First-principles data

Sn₃Si₆C (#44), (001)-plane biaxial strain: +3%, cell clamped out of plane / r2SCAN meta-GGA / electronic DOS in a window of about ±0.2 eV centered on the Fermi energy: 0.143 states/eV per atom / E_strained − E_unstrained: 21.36 meV/atom / average in-plane normal stress (+ tensile, − compressive): 4.887 GPa
Rh₅Mg (#189), (0001) plane strained biaxially by -1% / DFT-LDA / electronic DOS in a window of about ±0.2 eV centered on the Fermi energy: 1.247 states/eV per atom
InAl3N3As (R3m) / HSE06 hybrid DFT / electronic DOS in a window of about ±0.2 eV centered on the Fermi energy: 0.073 states/eV per atom
In2Ga3P3Bi2 (R3m), on the lattice of In2Ga3As3Bi2 / r2SCAN+SOC / electronic DOS in a window of about ±0.2 eV centered on the Fermi energy: 0.124 states/eV per atom
W₃Mo (#71), (010) plane strained biaxially by -2% / r2SCAN+SOC / electronic DOS in a window of about ±0.2 eV centered on the Fermi energy: 0.425 states/eV per atom / Fermi-surface average of v_F: 7.418 10⁵ m/s / E_strained − E_unstrained: 23.64 meV/atom / average in-plane normal stress (+ tensile, − compressive): -12.19 GPa
WMoTi₄C₄ (#6), (001)-plane biaxial strain: +1.5%, cell clamped out of plane / optB86b-vdW / electronic DOS in a window of about ±0.2 eV centered on the Fermi energy: 0.414 states/eV per atom
CuPt₃Mo₄ (#35) / vdW-DF-cx / electronic DOS in a window of about ±0.2 eV centered on the Fermi energy: 0.652 states/eV per atom
Mg₅Si (#189) / DFT (PBEsol) (remark: doubtful) / electronic DOS in a window of about ±0.2 eV centered on the Fermi energy: 0.396 states/eV per atom
Au₄Hf (#87) / LDA (VWN) / electronic DOS in a window of about ±0.2 eV centered on the Fermi energy: 0.274 states/eV per atom
Al₅Rh₂Ru₃ (#10) / HSE06 hybrid DFT / electronic DOS in a window of about ±0.2 eV centered on the Fermi energy: 0.258 states/eV per atom
CuRu₂ (#155) / r2SCAN+D3(BJ)+SOC / electronic DOS in a window of about ±0.2 eV centered on the Fermi energy: 1.220 states/eV per atom
MgPd₂Pt (#123) / DFT-LDA / electronic DOS in a window of about ±0.2 eV centered on the Fermi energy: 0.943 states/eV per atom / Fermi-surface average of v_F: 3.618 10⁵ m/s
Ti₆BSb₂ (#189) / r2SCAN meta-GGA / electronic DOS in a window of about ±0.2 eV centered on the Fermi energy: 0.415 states/eV per atom
TlWOBr₄ (#12), (100) plane strained biaxially by -0.8% / rVV10 / electronic DOS in a window of about ±0.2 eV centered on the Fermi energy: 0.902 states/eV per atom / E_strained − E_unstrained: 1.490 meV/atom / average in-plane normal stress (+ tensile, − compressive): -1.154 GPa
CuInLa₂ (#225), same cell size and shape as La₂AgCu / DFT-LDA / electronic DOS in a window of about ±0.2 eV centered on the Fermi energy: 1.101 states/eV per atom / Fermi-surface average of v_F: 2.961 10⁵ m/s
Y2Ir2In (Immm), -1.5% biaxial strain in the (100) plane / DFT (PBEsol) / electronic DOS in a window of about ±0.2 eV centered on the Fermi energy: 0.669 states/eV per atom / E_strained − E_unstrained: 4.937 meV/atom / average in-plane normal stress (+ tensile, − compressive): -2.608 GPa